- TaAu3Zn2 (space group P4/mmm): DFT-r2SCAN Ta 5d projected DOS at the Fermi level (states/eV per Ta atom) 0.86, Au 5d projected DOS at the Fermi level (states/eV per Au atom) 0.082, Zn 3d projected DOS at the Fermi level (states/eV per Zn atom) 0.005
- C24H24MnN2O8 (space group P-1): r2SCAN+rVV10 unsigned quadrupole coupling constant (QCC) of Mn 17.7 MHz, maximum manganese nuclear quadrupole resonance (NQR) frequency 4.81 MHz
- NiRh5In6 (space group P2/m): DFT-r2SCAN compression modulus 164 GPa
- La2PtSi3 (space group P6/mmm): DFT-r2SCAN D(EF) 0.50 per eV per atom
- InTaS2 (space group P63/mmc): DFT-r2SCAN mean interband ε″ (800–2500 nm) 21
- tetragonal TiBi4 (space group P4/mcc, #124): r2SCAN+rVV10 optical absorption per unit volume of a small spherical particle in water between 400 and 700 nm 11 μm²/μm³, optical absorption per unit volume of a small spherical particle in water between 700 and 1350 nm 4.6 μm²/μm³
- Sr2Sb2O2Te3 (space group C2/m): r2SCAN+rVV10 electron effective mass mn* (density of states) 1.4 m_e, CB effective density of states at 300 K 4.3e+19 per cm³, energy difference between the first and second conduction bands 1.03 eV, hole mass 0.25 m_e, valence band DOS mass 0.32 m_e, Nv at 300 K 4.5e+18 per cm³
- orthorhombic TmPtSi (space group Pnma, #62): DFT-r2SCAN absorptive part of the interband relative permittivity at 3 eV 11, absorptive part of the interband relative permittivity at 5 eV 8.7